At the PET-MAD-S 1.6 (machine-learned potential) level, B<sub>2</sub>HfV (space group Pmc2<sub>1</sub>, #26) shows a compression modulus of 200 GPa.

According to DFT (PBEsol), ordered TlCl<sub>0.5</sub>Br<sub>0.5</sub> (space group P4/mmm, #123) has a compression modulus of 22 GPa.

According to DFT (PBE), HgS<sub>4</sub>SiZn (space group I-4, #82) has a compression modulus of 38 GPa.

According to GFN1-xTB (tight binding), AgCuI<sub>2</sub> (space group P3m1, #156) has a compression modulus of 47 GPa.

At the DFT (PBE) level, Cs<sub>2</sub>I<sub>3</sub>Na (space group P-3m1, #164) shows a compression modulus of 10 GPa.

According to PW91+U, SnSiO4 (space group Cmmm) has a compression modulus of 225 GPa.

According to DFT (PBEsol), tetragonal O<sub>3</sub>PbTi (space group P4mm, #99) (remark: doubtful) has a compression modulus of 81 GPa. When O3PbTi (P4mm) is measured, the bulk modulus is 85.7 GPa (tetragonal perovskite, X-ray diffraction).

According to DFT (PBEsol), ClCsIRb (space group P4mm, #99) has a compression modulus of 10 GPa.